the gas-phase dissociative electron attachment e⁻ + Sn(tBu)(NMe2) → Sn(NMe2) + tBu⁻ was studied in PBE0-D3(BJ)//ωB97X-D3(BJ) (remark: not checked against measurements), where its thermochemical threshold at 0 K equals 2.01 eV. Sb on B's site in zinc-blende BP in F-43m (charge +2, no free-carrier scattering, 1e20 defects/cm³) was studied in HSE06 (partly with r2SCAN force constants) + T-matrix and Boltzmann transport (remark: the same calculation in r2SCAN missed its lab check on dopants that give free carriers; from a small supercell, whose images affect the defect strongly), where its 300 K lattice thermal conductivity with phonon MFPs boundary-limited to 20 nm equals 27.2 W/m·K, its 300 K lattice thermal conductivity with phonon MFPs boundary-limited to 100 nm equals 59.4 W/m·K and its 300 K lattice thermal conductivity with phonon MFPs boundary-limited to 1000 nm equals 93.6 W/m·K. An O atom (bonded to 3 In; 3.55 Å from the defect) at an O vacancy holding one H (charge -1; as H on metal; the missing O was bonded to 1 In, 2 Ga and 1 Zn; nearest metals Ga at 1.6 Å, In at 1.8 Å, Ga at 2.1 Å, Zn at 2.6 Å and Zn at 3.6 Å) in amorphous phase of In-Ga-Zn-O with 1:2:1 cation stoichiometry was studied in HSE06 on r2SCAN geometries (remark: such values missed their lab check; a learned potential made the glass; metals trap two of the electrons, and in HSE06 such forms are almost never as stable as charge +1), where its NQCC C_Q for ¹⁷O equals 6.12 MHz. The reaction Zr(hfac)2* + F* + Hhfac(g) → Zr(hfac)3* + HF(g) at a top Zr atom (originally bonded to 6 F) on β-ZrF4(100) (1.54 nm² cell) was studied in HSE06-D3(BJ)//r2SCAN+rVV10 (remark: not checked against measurements; a state may be metastable; crowded by its periodic images), where its ligand-uptake reaction energy equals 0.59 eV. Within HSE06 on r2SCAN+rVV10 geometries, (Al, Nb)-codoped t-HfO$_{2}$ (P42/nmc) with dopants on 6.25% and 6.25% of cation sites, respectively (no applied stress, one SQS realization with cell contents Hf$_{28}$Al$_{2}$Nb$_{2}$O$_{64}$) (remark: not checked against measurements; the tetragonal cell is distorted, and is tetragonal only on average) is found to have a shift of the highest occupied level from its position in the polar Pca2_1 phase, using anion alignment of -0.17 eV and a ΔE$_{C}$ relative to the polar Pca21 phase (aligned at the anions) of -0.14 eV. Within B2GP-PLYP-D3(BJ)//ωB97X-D3(BJ), the gas-phase dissociative ionization e⁻ + BH(OMe)2 → BH(OMe) + OCH3⁺ (rearranged) + 2 e⁻ (remark: not checked against measurements) is found to have a thermochemical threshold at 0 K of 12.96 eV. CH$_{2}$C(CH)OH* dissociation to CH$_{2}$C(CH)O* + H* at the (10-11) surface of ruthenium was studied in rev-vdW-DF2, where its d(O–H) at the transition state for the bond being cleaved equals 1.36 Å, its magnitude of the TS imaginary frequency with the slab atoms held fixed equals 1238 cm-1, its net charge on the adsorbate at the saddle point (Bader partitioning) equals -0.65 e and its ZPE difference between transition state and initial state equals -0.16 eV. Within r2SCAN+rVV10, yttrium-doped HfO$_{2}$, monoclinic P21/c polymorph, 6.25% cation-site substitution, 1.56% of O sites vacant as compensation (lattice-matched to the polar phase's (111) plane under +2% biaxial strain, own minimum-energy orientation, cation disorder from a single Hf$_{30}$Y$_{2}$O$_{63}$ SQS) (remark: not checked against measurements) is found to have a smallest pseudocubic lattice constant of 4.957 Å, a b$_{pc}$ (a$_{pc}$ ≤ b$_{pc}$ ≤ c$_{pc}$) of 5.115 Å and a largest of the three pseudocubic cell lengths of 5.311 Å. A Ga substitutional on Zn (GaZn) in zinc oxide (defect charge of +1) was studied in DFT-r2SCAN (remark: such values missed their lab check, which had only other elements), where its initial-state Zn 2p core-level shift (CLS) in binding energy vs. pristine bulk, mean over 6 atoms 3.2 Å from the defect centre equals 0.53 eV and its initial-state Zn 2p core-level shift (CLS) in binding energy vs. pristine bulk, mean over 6 atoms 3.3 Å from the defect centre equals 0.53 eV. Within DFT-HSE06, a threefold-coordinated Si atom with one dangling bond and three Si neighbours, near the interface between Si$_{2}$N$_{2}$O and Si(001) (1.0 Å into the Si from interface 2, total charge 0, reaction: Si• + H2 → Si-H + H) (remark: one path at one site in one model; the released atom ends up bonded, not free; an end point may not be fully relaxed; the path dips below its end; this method missed its lab check) is found to have a back-reaction barrier, E$_{b}$,rev of 0.90 eV and an E$_{FS}$ − E$_{IS}$ of -0.08 eV. polar orthorhombic Hf$_{0.5}$Zr$_{0.5}$O$_{2}$ with Sn substituting for 12.5% of the cations (zero external stress, one Hf$_{14}$Zr$_{14}$Sn$_{4}$O$_{64}$ SQS supercell, one domain, index 1 for the long axis and 3 for the polar axis, pointing along P relative to fluorite) was studied in DFT-HSE06 (remark: not checked against measurements), where its piezoelectric charge coefficient (d33) equals -4.3 pm/V, its piezoelectric charge coefficient (d31) equals -15.9 pm/V, its piezoelectric charge coefficient (d32) equals -0.9 pm/V, its piezoelectric charge coefficient (d15) equals -9.3 pm/V, its piezoelectric charge coefficient (d24) equals 4.4 pm/V and its d$_{33}$,f of a substrate-clamped film along the c axis equals -6.10 pm/V. Within DFT-r2SCAN, an O atom (bonded to 1 In and 2 Zn; 3.16 Å from the defect) at an O vacancy holding one H (charge -1; as H on metal; the missing O was bonded to 1 In and 3 Zn; nearest metals Zn at 1.7 Å, Zn at 1.9 Å, Zn at 2.6 Å, In at 3.1 Å and Ga at 3.3 Å) in amorphous InGaZnO$_{4}$ (remark: such values missed their lab check; a learned potential made the glass; metals trap two of the electrons, and in HSE06 such forms are almost never as stable as charge +1) is found to have a NQCC C_Q for ¹⁷O of 5.05 MHz and a quadrupole asymmetry parameter η of 0.65. TaNi3 in P21/m (r2SCAN structure, axes a < b < c) was studied in DFT-HSE06, where its ρ×λ figure of merit (constant mean free path, from the isotropic average of the conductivity tensor) equals 23.1 ×10⁻¹⁶ Ω m². Within PBEsol ΔSCF on HSE06 geometries, a C atom (bonded to 1 C at 1.53 Å and 3 Si at 1.90 to 1.93 Å; 1.2 Å from the defect's centre; 1.3 Å into the 4H-SiC from the interface at the Si face (0001) of 4H-SiC) at a regular C-C bond with added H (charge 0; spin moment 1 μB; 1.0 Å into the 4H-SiC from the interface at the Si face (0001) of 4H-SiC) in a stack of 4H-SiC with SiO$_{2}$ films on its polar faces (model 4) (remark: atoms' shifts narrowly missed their lab check; one small model of the interface; the passivant doesn't stay bonded at the defect; the named bond stays whole, and another breaks) is found to have a C 1s binding energy shift due to initial-state effects, relative to the line averaged over the 4H-SiC interior before the defect is introduced of 0.61 eV and a final-state contribution to the C 1s core-level shift relative to the mean line inside defect-free 4H-SiC of 0.18 eV. Within r2SCAN+rVV10 on rescaled rev-vdW-DF2 geometries, Ag_Si in IrSi(011) (Si termination, depth 2.7 Å) (cell edges b₀ < a₀ < c₀) (remark: the same calculation in rev-vdW-DF2 missed its lab check on pure metals; reference state: a whole plane shifted sideways, so it may depend on the slab's size) is found to have a segregation energy ΔE$_{seg}$ referenced to a like site 4.5 Å beneath the surface (negative values favour this site) of -0.02 eV. the gas-phase dissociative ionization e⁻ + P(iPr)Cl2 → P(iPr)Cl + Cl⁺ + 2 e⁻ was studied in ωB97M-V//ωB97X-D3(BJ) (remark: not checked against measurements), where its thermochemical threshold at 0 K equals 16.53 eV.